First-principles data

4H-SiC (P63mc), interstitial Ir, 4H polytype, charge 0, spin 1/2, about C1 symmetry, nucleus: Si with 4 C at 1.80 to 1.89 Å, 5.38 Å from the atom with the most spin; PBEsol on HSE06 geometries (remark: the isotropic part lacks core polarization); isotropic part of the ²⁹Si hyperfine tensor -14.3 MHz; axial spin-dipolar term b of the ²⁹Si A-tensor (A∥ = a$_{iso}$ + 2b) -1.46 MHz